First-principles data

With SCC-DFTB (tight binding), we obtain for a neutral $\mathrm{V_{Si}}$ center (site 2 of 3) in open-framework Si (Si24) (36 atoms per supercell) a net spin moment of the cell of 0.000 μB and a largest spin moment on one atom of 0.000 μB. Calculations on CaBeTiPb2 (P4/nmm) with SevenNet-0 (machine-learned potential) yield an elastic constant C44 of 14.61 GPa and a Poisson's ratio (Hill average) of 0.398. Calculations on a (1 1 0)-oriented surface of LiMgPdSn-type VFeCoSi (thickness t = 4.0 Å) with PBE yield a net magnetic moment of 0.0 μB per atom. Calculations on a neutral $\mathrm{H_{i}}$ center in HfZrCN (P3m1) (supercell size: 36 atoms, reference: pure elements) with PBEsol yield a formation energy of 0.5 eV. Calculations on the (100) surface of TaZrN (P4/nmm) (4.6 Å film) with PBEsol yield a density of states within about 0.2 eV of the Fermi level of 0.874 states/eV per atom. With PBEsol, we obtain for a (1 0 0)-oriented surface of MgCu$_{2}$SnSe$_{4}$ (C2/m) (thickness t = 19.0 Å) a work function of 5.4 eV. Calculations on a sheet of WSSe (biaxial strain ε$_{∥}$ = -1%) with LDA (remark: doubtful) yield an ionization potential of 5.3 eV. With PBEsol, we obtain for MgAl2S4 (Pnma) a formation energy of -1.2 eV per atom. With PBE+D3(BJ), we obtain for a sheet of BiSbSeTe$_{2}$ (C2/m) (2-layer stack) a mean distance to the nearest neighbour of 2.990 Å, a height between the outermost atoms of 17.08 Å and a mean spacing of the layers of 9.914 Å. With r2SCAN, we obtain for Ta4C3Si (P63/mmc) a lattice constant a of 3.184 Å and a lattice constant c of 22.58 Å. Calculations on a neutral $\mathrm{Ag_{S}}$ center in LaAgOS (P4/nmm) (supercell size: 32 atoms, reference: pure elements) with PBEsol yield a formation energy of 3.3 eV. Calculations on a (0 1 0)-oriented surface of GaAl$_{2}$Bi$_{3}$ (Imm2) (thickness t = 6.7 Å) with SevenNet-l3i5 (machine-learned potential) yield a surface energy of 0.3 J/m².